{"compound": "tetragonal Sc3CoIn2", "space_group": "P4/mmm", "system": "(110) face, d_slab = 9.0 Å", "method": "HSE06", "remark": "doubtful: it includes the strain energy of another functional's geometry", "E_surf [J/m²]": 1.34}
{"compound": "orthorhombic Ir4RhCu2", "space_group": "Immm", "method": "PET-OMAD-S (machine-learned potential)", "volume per atom [A^3/atom]": 13.3}